Computed values

Q: What does HSE06 hybrid DFT give for tetragonal CuFeSb (P4/nmm) (remark: doubtful: it includes the strain energy of another functional's geometry)?
A: The formation energy per atom is 0.0 eV/atom.

Q: What does HSE06 hybrid DFT give for monoclinic Bi3SbS3 (P2_1/m)?
A: The calculated minimum direct band gap is 1.103 eV.

Task: estimate the r2SCAN meta-GGA result for Al5N4As (R-3m).
Answer: formation energy per atom -0.9 eV/atom

Task: estimate the HSE12s result for tetragonal Zr2TiGa3 (P4/mmm).
Answer: calculated VBM–CBM gap 0.0 eV

Task: estimate the r2SCAN meta-GGA result for CaSnBi2O8 (Immm).
Answer: volume per atom 14 A^3/atom

Q: What does rVV10 give for monoclinic C10H12N2 (Cc) (at 1 GPa) (remark: doubtful: the cell isn't fully relaxed)?
A: The calculated minimum direct band gap is 2.682 eV.

Experiment gives unstrained CoFe (phase not stated) a band gap of 0 eV (metallic, no gap).
Task: estimate the HSE06 hybrid DFT result for B2 CoFe (Pm-3m) (-0.8% uniaxial strain along [001]).
Answer: calculated VBM–CBM gap 0.0 eV

Q: What does r2SCAN+D3(BJ) give for Cu3BiSe4 (I-42m)?
A: The volume per atom is 23 A^3/atom.

Task: estimate the vdW-DF result for monoclinic Mn3IrRhSe8 (Cm) (remark: not the ground state).
Answer: net magnetic moment μ 0.8 μB per atom

Task: estimate the GGA-PBEsol result for hexagonal CePt2Zn3 (P6/mmm).
Answer: volume per atom 17 A^3/atom

Task: estimate the MACE-MPA-0 (machine-learned potential) result for tetragonal ZrAg5 (P4/mmm) (remark: without LO-TO splitting).
Answer: top zone-centre optical mode 154 cm⁻¹

Task: estimate the r2SCAN meta-GGA result for hexagonal Sc3Sn3Si2 (P-62m) ([1-100]–[11-20] shear strain: +3.6%).
Answer: DOS near EF (about ±0.2 eV) 0.481 states/eV per atom, elastic strain energy -0.874 meV/atom and shearing stress 0.069 GPa

Q: What does SevenNet-0 (machine-learned potential) give for rhombohedral Cd3Hg4Se2Te5 (R3m)?
A: The volume per atom is 35 A^3/atom.

Task: estimate the r2SCAN meta-GGA result for triclinic MgLiCuSnSTe3 (P1).
Answer: formation energy per atom -0.7 eV/atom

When IrGe (phase not stated) is measured, the band gap is 0 eV (a metal, no gap).
Task: estimate the HSE12s result for monoclinic IrGe (P2_1/c).
Answer: calculated VBM–CBM gap 0.0 eV

Task: estimate the HSE06 hybrid DFT result for TiV2Mo (Immm).
Answer: calculated VBM–CBM gap 0.0 eV